When Mg7Tl [P-6m2] is calculated with OFR2, the density of states within about 0.2 eV of the Fermi level is 0.408 states/eV per atom.
When CaLa₃Se₄ [Cmmm] is calculated with DFT-HSE06, the density of states within about 0.2 eV of the Fermi level is 0.387 states/eV per atom.
When RuCo₆ [C2/m] (+1% biaxial strain in (100), no Poisson relaxation) is calculated with DFT-PBEsol, the density of states within about 0.2 eV of the Fermi level is 1.466 states/eV per atom, the spin polarisation near the Fermi level is -29.83 %, the largest spin moment on one atom is 1.737 μB and the mean in-plane stress, positive in tension is 4.496 GPa.
When NiGe₂ [C2/m] is calculated with MVS, the density of states within about 0.2 eV of the Fermi level is 0.306 states/eV per atom.